According to DFT-r2SCAN, a Cu-for-Zn substitution (site 2 of 5) in HgZn5SeTe5 in P3m1 (1-in-15 replacement) (remark: doubtful: the moment doesn't fit the electron count, so bands are partly filled on this k-mesh) has a total magnetization of the cell of 0.551 μ_B and a maximum local spin moment of 0.070 μ_B.

At the TPSS level, the neutral Ge vacancy (site 1 of 4) in ordered Ge0.8Si0.2 in C2/m (supercell size: 30 atoms) (remark: doubtful) shows a total magnetization of the cell of 0.250 μ_B and a maximum local spin moment of 0.040 μ_B.